DFT results

rhombohedral MgB2GeO6 in R-3, #148, P = 8 GPa; DFT (LDA); computed Eg (direct): 5.018 eV
cubic HgCa3O in Pm-3m, #221, lattice fixed to that of Ca3ZnO; DFT-HSE06 (remark: doubtful); Voigt–Reuss–Hill shear modulus: 40.69 GPa; VRH Young's modulus: 97.34 GPa; elastic stiffness c11: 93.34 GPa; elastic stiffness c12: 33.39 GPa; Voigt-Reuss-Hill Poisson ratio ν_VRH: 0.196; polycrystalline longitudinal sound velocity: 4.671 km/s